Calculations on Nb3TaO8 [Cmmm, orthorhombic] with DFT (r2SCAN) yield a density of 6.876 g/cm³, a mean distance to the nearest neighbour of 1.997 Å, a lattice constant a of 6.859 Å, a lattice constant b of 6.969 Å and a lattice constant c of 5.938 Å.
With DFT-PBE, we obtain for Y2Sc3Ga2N7 [Imm2, orthorhombic] a density of 5.410 g/cm³, a mean distance to the nearest neighbour of 2.222 Å, a lattice constant a of 3.220 Å, a lattice constant b of 4.697 Å, a lattice constant c of 22.33 Å and a mean distance from the Ga site to its 6 nearest neighbours of 2.250 Å.
Calculations on TaMo4 [Fmmm, orthorhombic] with DFT-PBE yield a density of 11.55 g/cm³, a mean distance to the nearest neighbour of 2.731 Å, a lattice constant a of 3.189 Å, a lattice constant b of 4.535 Å, a lattice constant c of 22.45 Å and a mean distance from the Ta site to its 8 nearest neighbours of 2.786 Å.
With DFT-PBEsol, we obtain for Co3S4 [Fd-3m] a density of 5.292 g/cm³, a mean distance to the nearest neighbour of 2.130 Å, a lattice constant a of 9.149 Å and a mean distance from the S site to its 4 nearest neighbours of 2.192 Å. In the lab, it shows a density of 4.877 g/cm³ (linnaeite, 298 K, X-ray cell volume) and a = 9.401 Å (linnaeite, spinel type, 298 K, X-ray diffraction).